## hydroxylated MgO(111), with 13.1 bridging OH per nm², surface Mg atom (bonded to 5 O, and to F of the adsorbate; 1.1 Å below the adsorbate-free surface's top heavy atom; one of 3 alike) beside reacted HF (split into F (on Mg) and H2O (with OH from the slab, with no bond to the surface)), coverage 1.09 per nm²
PBEsol ΔSCF on r²SCAN+rVV10 geometries results
remark: its lab check passed, but had no case like this; its calibration, in a metal, may not carry over; other products may be lower
binding energy Eb of the magnesium 2p3/2 level with respect to the vacuum level of the surface without adsorbates (calibrated to one measured line): 51.64 eV

## SiO₂ (amorphous, 4.1 surface OH per nm²), Mg atom (bonded to 6 C, and to 2 O of the surface) of intact adsorbed MgCp2, surface concentration Γ = 0.69 nm⁻²
PBEsol ΔSCF on r²SCAN+rVV10 geometries results
remark: its lab check passed, but had no case like this; one small patch, and a learned potential made the glass; the surface is metastable, as it has a lower form; partly dissociated, with a bond stretched by over 18%; its calibration, in a metal, may not carry over
binding energy Eb of the magnesium 2p3/2 level with respect to the vacuum level of the surface without adsorbates (calibrated to one measured line): 55.62 eV

## O-covered Mo(110) (0.50 ML, threefold sites, 2×1), Mg atom (bonded to 6 C, and to 2 O of the surface) of intact adsorbed MgCp2, surface concentration Γ = 0.89 nm⁻²
r²SCAN ΔSCF on r²SCAN+rVV10 geometries results
remark: its lab check passed, but had no case like this; partly dissociated, with a bond stretched by over 18%; its calibration, in a metal, may not carry over
binding energy Eb of the magnesium 2p3/2 level with respect to the Fermi energy after calibration to one experimental line: 50.72 eV